Computed values

Ag18Ba3Cs2 (#166); r2SCAN+rVV10; volume: 25 Å³/atom
In8Ag2SbAs6Te3 (#5); r2SCAN meta-GGA; density: 5.69 g/cm³; energy above competing phases: 35 meV/atom; cohesive energy: 2.90 eV/atom; states at Fermi level: 0.10 per eV per atom
CrAl6O12 (#148); r2SCAN+rVV10; formation energy: -2.8 eV/atom
MnNi3O6(01-12) slab (#146); r2SCAN meta-GGA (remark: may be polar); surface energy: 1.4 J/m2
CuNaSe(001) slab (#129); the study of adsorption in HSE06+D4 (starting from r2SCAN's structures); adsorption energy of CO by HSE06+D4: -0.23 eV
Sr4SiTeSe (I212121); evGW0 from r2SCAN; least direct gap by evGW0: 1.74 eV
GaNaCs2F6(111) slab (#225), alt. termination; r2SCAN meta-GGA (remark: perhaps lowered by a distortion); surface energy: 0.8 J/m2
K19BaOC8N16F3(010) slab (#5); r2SCAN+rVV10 (remark: may be polar); surface energy: 0.4 J/m2